r²SCAN run on Fr3RhH6 in Fm-3m finished: mean Bader basin volume (Fr) = 40.1 Å³, mean Bader basin volume (Rh) = 19.1 Å³, mean Bader basin volume (H) = 10.2 Å³
r²SCAN run on K4MgZnSn2 in C2/m finished: formation energy = -0.25 eV per atom